DFT results

formula  symmetry  functional  remark  mixing energy relative to K2ClI and Cs2ClI in the P4/mmm structure [meV per atom]
Cs3KCl2I2  I4/mmm  RPBE+D3(BJ)  doubtful: it includes the strain energy of another functional's geometry  33.08
CsK3Cl2I2  I4/mmm  PBEsol  doubtful: the cell and its end members may not have kept one structure  3.099